Computed values

compound	symmetry	system	method	remark	result
Si7C	P-43m	(111)-plane biaxial strain: +0.8%	PET-OMat-S (machine-learned potential)	-	cell volume per atom 17.7 Å^3/atom
Sc2SeTe2	-	two-dimensional (2D) nanosheet, uniaxially strained in-plane by +2.4%, normal to a shortest lattice vector, remaining dimensions unchanged	GLLB-SC	doubtful	electron effective mass 0.50 m_0